{"formula": "conversion of aqueous [Cr(H2PO4)(H2O)5]²⁺ to [Cr(H2PO4)2(H2O)4]⁺ by uptake of H2PO4⁻ and loss of H2O", "case": "ligand, in any protonation state: phosphate", "xc": "LC-ωPBE-D3(BJ)/SMD//B3LYP-D4 with no outer waters", "remark": "the same calculation in ωB97M-V/SMD missed its lab check; the method's mean absolute error on like measurements is 10.4 log units", "log K for binding at 25 °C": 11.8}
{"formula": "binding of C6H4O2²⁻ to [Fe(C6H4O2)(H2O)4] in water to give [Fe(C6H4O2)2]²⁻ and 4 H2O", "case": "ligand, in any protonation state: catecholate", "xc": "PBE0-D3(BJ)/SMD//B3LYP-D4 with no outer waters", "remark": "the same calculation in ωB97M-V/SMD missed its lab check; the method's mean absolute error on like measurements is 10.0 log units", "log K for binding at 25 °C": 20.6}